Computed values

Within r2SCAN+rVV10, Li2PdSn in F-43m is found to have a density ρ of 6.32 g/cm³, an energy above the convex hull of competing phases of -25 meV/atom, a cohesive energy of 3.37 eV/atom and a total DOS at the Fermi energy of 0.33 per eV per atom.